* intermetallic AuCu<sub>2</sub>Zn in Pmmm, no. 47: PBEsol transverse acoustic velocity v<sub>T</sub> in polycrystalline form 1.787 km/s, elastic Debye temperature θ<sub>D</sub> 253.5 K
* magnesium cadmium sulfide (Mg<sub>5</sub>CdS<sub>6</sub>) in C2/m, no. 12, (010) slab, 5.5 Å thick film: HSE06+BSE E<sub>B</sub> of the lowest-lying direct exciton 0.732 eV